InGaZnO4 with an amorphous structure, In atom (bonded to 6 O; 3.23 Å from the defect) at interstitial H (charge -1; as a hydroxyl; nearest metals Ga at 2.6 Å, Zn at 2.6 Å, Zn at 2.8 Å, In at 2.9 Å and In at 3.1 Å); DFT (r2SCAN) (remark: such values missed their lab check, which had only other elements; a learned potential made the glass; metals trap two of the electrons, and in HSE06 such forms are almost never as stable as charge +1); ¹¹⁵In quadrupolar coupling constant C_Q -195 MHz; electric field gradient asymmetry parameter 0.17
rutile-type TiO2 with 4 Sc and 4 Ta substituted on the Ti sublattice per 8-formula-unit cell, lowest arrangement found, stress-free, space group P-421m; r2SCAN+rVV10 (remark: not checked against measurements); Ta-site ECoN 5.9; largest deviation of Ta from its ideal lattice site 0.04 Å; largest deviation of O from its ideal lattice site 0.10 Å
bare W(110), reaction HfCp(NMe2)3 → C11H22HfN3* + H* (by C-H scission; HfCp(NMe2)3 = (cyclopentadienyl)tris(dimethylamido)hafnium) at a full inhibitor layer of C6H6 (bound by C6H6 → C6H5* + ½ H2; 2.7 per nm²), less one molecule per cell,, 1.48 nm² cell; optB88-vdW//r2SCAN+rVV10 (remark: not checked against measurements); ΔE‡ relative to the separated reactants -0.62 eV; activation barrier from the adsorbed state 1.09 eV; ΔE‡ shift of the TS level by the inhibitor (inhibited − uninhibited, best site on each) 1.90 eV; ΔE_rxn (separated reactants → adsorbed products) -1.70 eV
gaseous Ti(NCO)(OMe)3⁻, doublet, anion of: (isocyanato)trimethoxotitanium; ωB97X-D3(BJ); Hirshfeld charge on Ti 0.53 e; Hirshfeld charge on the isocyanato ligand -0.52 e; lowest Hirshfeld charge on a single methoxo ligand -0.36 e; highest Hirshfeld charge on a methoxy ligand -0.32 e; unpaired spin population on titanium from Hirshfeld analysis 0.88; Hirshfeld spin population on the isocyanato ligand 0.05